Calculated properties

| Formula | Case | Functional | Remark | Result |
|---|---|---|---|---|
| aqueous-phase HF2⁻ attack cleaving the Si–O linkage of a SiF3-OAs(OH)2 cluster representing arsenic-doped oxide | associative attack at 1 molar etchant, with 3 more water molecules included explicitly | ωB97M-V/C-PCM//B3LYP-D4 | this method missed its lab check; in ωB97M-V/SMD it lies below a neighboring minimum, so is no barrier from that side | TS5 Gibbs energy minus the sum of the isolated reactant Gibbs energies (3 H transfers, T = 25 °C) -22.4 kJ/mol |
| aqueous-phase attack of the NH2O⁻ ion that cleaves the Si–N bond of Si(NH2)2F-NHSiH3 (a cluster representing silicon nitride) | associative attack at 1 molar etchant, with 3 more water molecules included explicitly | r2SCAN-D4/SMD//B3LYP-D4 | this method missed its lab check; in ωB97M-V/SMD it lies below a neighboring minimum, so is no barrier from that side; the vibrations don't confirm a saddle | free energy of TS5 (Si-N bond breaking) at 25 °C with respect to the separated reactants 27.9 kJ/mol |
| cleavage of the Ge–O bond by HF in water for the GeF3-OSiH3 cluster model of oxidized SiGe | associative attack at 1 molar etchant, with 3 more water molecules included explicitly | ωB97M-V/C-PCM//B3LYP-D4 | this method missed its lab check | free energy of TS5 (Ge-O bond breaking) at 25 °C with respect to the separated reactants -0.2 kJ/mol; Gibbs energy ΔG of the post-reactive complex relative to the reactants at infinite separation (25 °C) -44.2 kJ/mol |
| HF-mediated Si–O cleavage in the SiF3-OAs(OH)2 model of arsenic-doped oxide in aqueous solution | associative attack at 1 molar etchant, with 3 more water molecules included explicitly | ωB97M-V/SMD//B3LYP-D4 | this method missed its lab check | free energy of TS5 (Si-O bond breaking) at 25 °C with respect to the separated reactants 14.0 kJ/mol; Gibbs energy ΔG of the post-reactive complex relative to the reactants at infinite separation (25 °C) -17.1 kJ/mol |
| aqueous-phase Si–N bond cleavage by H2O, aided by ethylenediamine, in the SiN_x model cluster Si(NH2)3-NHSiH3 | associative attack at 1 molar etchant, with 3 more water molecules included explicitly | r2SCAN-D4/SMD//B3LYP-D4 | this method missed its lab check; in ωB97M-V/SMD it lies below a neighboring minimum, so is no barrier from that side | ΔG‡ of TS5 measured from the separated reactants (H-transfer step, 25 °C) 27.8 kJ/mol |
| HF-mediated Si–N bond cleavage in the Si(NH2)2F-NHSiH3 cluster model of SiN_x in water | associative attack at 1 molar etchant, with 2 more water molecules included explicitly | r2SCAN-D4/SMD//B3LYP-D4 | this method missed its lab check; the vibrations don't confirm a saddle | free energy of TS5 (Si-N bond breaking) at 25 °C with respect to the separated reactants -41.9 kJ/mol |
| aqueous etching reaction in which HF acts with H3PO4 to split the Si–N bond of Si(NH2)3-NHSiH3 (a model cluster for Si3N4) | associative route in 1 M pre-associated etchant with 3 extra explicit solvent waters | r2SCAN-D4/SMD//B3LYP-D4 | this method missed its lab check | ΔG‡ of TS5 measured from the separated reactants (H-transfer step, 25 °C) -124.6 kJ/mol; Gibbs free energy of the fifth intermediate (adduct) relative to the separated reactants at 25 °C -129.8 kJ/mol; free-energy change at 25 °C on going from the separated reactants to the sixth transition state (cleavage of the Si-N bond) -91.8 kJ/mol; Gibbs energy ΔG of the post-reactive complex relative to the reactants at infinite separation (25 °C) -140.9 kJ/mol |
| aqueous cleavage of the Si-N bond of Si(SiH3)(NH2)2-NHSiH3 (a cluster model of silicon-rich nitride) by HF | associative attack at 1 molar etchant, with 3 more water molecules included explicitly | LC-ωPBE-D3(BJ)/SMD//B3LYP-D4 | this method missed its lab check | ΔG‡ of TS5 measured from the separated reactants (H-transfer step, 25 °C) -12.3 kJ/mol; Gibbs free energy of the fifth intermediate (adduct) relative to the separated reactants at 25 °C -17.7 kJ/mol; Gibbs energy ΔG of the post-reactive complex relative to the reactants at infinite separation (25 °C) -69.8 kJ/mol |
| reaction in which H2PO4⁻ helps water split the Si–N bond of the silicon nitride model fragment SiF3-N(SiH3)2 in an aqueous medium | associative attack at 1 molar etchant, with 3 more water molecules included explicitly | ωB97M-V/SMD//B3LYP-D4 | this method missed its lab check; in ωB97M-V/SMD it lies below a neighboring minimum, so is no barrier from that side | Gibbs energy of the fifth transition state relative to the separated reactants (Si-N breaks and H transfer, 25 °C) 5.2 kJ/mol |
| HF-mediated Si–N bond cleavage in the Si(NH2)3-N(SiH3)2 cluster model of SiN_x in water | associative attack at 1 molar etchant, with 3 more water molecules included explicitly | r2SCAN-D4/SMD//B3LYP-D4 | this method missed its lab check; in ωB97M-V/SMD it lies below a neighboring minimum, so is no barrier from that side | free energy of TS5 (Si-N bond breaking) at 25 °C with respect to the separated reactants 2.2 kJ/mol |